We ran r²SCAN+rVV10 on a surface O atom (bonded to Zn and Ga, and to Mo of the adsorbate; 0.6 Å below the adsorbate-free surface's top heavy atom) beside reacted MoO2Cl2 (split into ClMoO2 (on O) and Cl (on Ga)) on amorphous InGaZnO<sub>4</sub> surface with OH at an areal density of 6.9 nm⁻² (adsorbed at a surface density of 0.86 × 10¹⁴ per cm²) (remark: one small patch, and a learned potential made the glass; the surface is metastable, as it has a lower form; other products may be lower) and found that its oxygen–zinc bond length is 1.96 Å, its oxygen–gallium bond length is 2.07 Å and its distance from surface O to the bonded Mo atom of the adsorbate is 1.85 Å.